DFT results

zinc-blende aluminium arsenide (space group No. 216) by HSE06 → d(Al–As) for the 4 closest As atoms 2.46 Å, longitudinal force constant Φ<sub>L</sub>(Al–As) for the 4 As atoms nearest to Al 5.9 eV/Å²
ZB gallium monoarsenide, interstitial aluminum (Al<sub>i</sub>), charge +3 by PBEsol → d(Al–As) for the 4 closest As atoms 2.49 Å, longitudinal force constant Φ<sub>L</sub>(Al–As) for the 4 As atoms nearest to Al 4.3 eV/Å², d(Al–Ga) for the 6 closest Ga atoms 2.97 Å, longitudinal force constant Φ<sub>L</sub>(Al–Ga) for the 6 Ga atoms nearest to Al 1.8 eV/Å²
zinc-blende InAs (space group F-43m), Al on In's site, neutral by PBEsol → d(Al–As) for the 4 closest As atoms 2.50 Å
cubic BAs (space group F-43m), Al on B's site, neutral by HSE06 → d(Al–As) for the 4 closest As atoms 2.29 Å, longitudinal force constant Φ<sub>L</sub>(Al–As) for the 4 As atoms nearest to Al 12.8 eV/Å²